chlorine replacing aluminum at a Σ5 (310)[001] symmetrical tilt boundary in CsCl-structured NiAl, 1.29 solute atoms per nm²; RPBE (remark: not checked against measurements); E_seg (best site, relative to the matching site in bulk NiAl, negative if bound): -1.83 eV
WSi2, step along [1-11] on the (110) surface, C11b structure, unreconstructed, one layer high, from the vicinal (3 2 -1) surface with terraces 9.8 Å wide, lowest-energy edge termination in PBEsol at midway chemical potentials, whose least coordinated atom is Si with 5 neighbours, stoichiometric, mean over the Si atoms with 8 neighbours within 3.13 Å; GGA-PBEsol; outward displacement from the bulk position normal to the vicinal surface: 0.01 Å; mean bond strain with respect to the bulk crystal: -0.1 %
gas-phase reaction TaF4(SH) → TaF4 + SH; a collision-limit estimate on PBE0-D3(BJ) (remark: not checked against measurements); common logarithm of an upper bound on the high-pressure-limit rate constant in s⁻¹ at 200 °C: -18.2; common logarithm of an upper bound on the high-pressure-limit rate constant in s⁻¹ at 300 °C: -11.9; common logarithm of an upper bound on the high-pressure-limit rate constant in s⁻¹ at 400 °C: -7.5
interstitial H near the interface of Si₃N₄ on the polar faces of GaN, 0.9 Å into the amorphous Si3N4 from interface 2, the N face, (000-1), of GaN against Si3N4, bonded to 1 N at charge +1, bonded to 1 Si at charge -1; HSE (remark: one site in one model; a metastable level; this method missed its lab check); E_t − E_v (0/-1), GaN: 1.26 eV; energy from the 0/-1 defect transition level up to the GaN CBM: 1.95 eV; 0/-1 trap level above the valence band edge of amorphous Si₃N₄: 0.95 eV; (0/-1) charge transition level below the CBM of amorphous Si₃N₄: 3.49 eV
aluminum (110) surface, bare before adsorption, with 6.7 × 10¹⁴ Cl atoms/cm² adsorbed, 0.90 nm² cell; r2SCAN+rVV10 (remark: this method missed its lab check on level shifts); work function (WF): 5.15 eV; ΔΦ relative to the unmodified surface: 0.97 eV
Mo (Im3̄m, no. 229), (750) surface, unreconstructed, vicinal to (110); RPBE on rescaled PBEsol geometries (remark: not checked against measurements); E_vac − E_F: 4.16 eV [observed: Mo (Im-3m): work function 4.55 eV (zero-temperature intercept of linear fit in T)]
amorphous-phase InGaZnO₄, In atom (bonded to 6 O; 3.35 Å from the defect) at an O vacancy (charge +2; the missing O was bonded to 3 In and 1 Ga; nearest metals Ga at 2.1 Å, In at 2.3 Å, In at 2.4 Å, In at 2.5 Å and Zn at 3.1 Å); r²SCAN (remark: such values missed their lab check, which had only other elements; a learned potential made the glass; includes a lasting rearrangement of the glass); C_Q(¹¹⁵In): 200 MHz; quadrupolar asymmetry: 0.58
CH at the S site of a free-standing CdI2-type (1T) HfS₂ monolayer; r2SCAN+rVV10; stable defect charge q (E_F = midgap): -1 e
4-layer stack of BN in Ab Bc Cb Ba stacking, sites lettered from the bottom, anions in capitals; optB86b-vdW (remark: not checked against measurements); vertical distance between the adjacent surface atomic planes of layers 1 and 2, counted from the bottom: 3.259 Å; vertical distance between the adjacent surface atomic planes of layers 2 and 3, counted from the bottom: 3.264 Å; vertical distance between the adjacent surface atomic planes of layers 3 and 4, counted from the bottom: 3.255 Å
gaseous InMe2(SiMe3), name: dimethyl(trimethylsilyl)indium; ωB97M-V//ωB97X-D3(BJ); indium 5p content of the orbital containing the added electron in the relaxed negative ion: 61 %; indium 5s content of the orbital containing the added electron in the relaxed negative ion: 14 %; carbon 2p content of the orbital containing the added electron in the relaxed negative ion: 6 %; hydrogen 1s content of the orbital containing the added electron in the relaxed negative ion: 5 %; proportion of the added electron's orbital lying outside the occupied shells of the free atoms at the optimized anion geometry: 7 %; rms radius of the anion orbital holding the extra electron after geometry relaxation: 2.4 Å
wz-AlN:Ca,Ti with 16.7% Ca and 16.7% Ti as percentages of all cation sites, stress-free, one quasi-random Al32Ca8Ti8N48 cell, single domain; GGA-PBEsol (remark: not checked against measurements); piezoelectric tensor component e33: 1.61 C/m2; piezoelectric tensor component e31: -0.61 C/m2; piezoelectric tensor component e15: -0.31 C/m2; piezoelectric stress constant e31,f of a clamped thin film: -1.43 C/m2
clean GaN(0001) with N adatoms, strained by +3.0% in its plane, reaction 2 N (adatoms) → N2(g) (desorption of a group V dimer) at two adatoms in neighbouring hollows (bare N and bare N), not counting the cost of moving one adatom there from the 2×2 pattern, 1.11 nm² cell; RPBE//r2SCAN+rVV10 (remark: not checked against measurements; the surface rearranged as it relaxed); overall reaction energy, products separated: -1.05 eV